Computed values

- InGaPSb (010) surface (Cm, monoclinic), 8.5 Å thick film: MS-B86bl ionisation energy 4.87 eV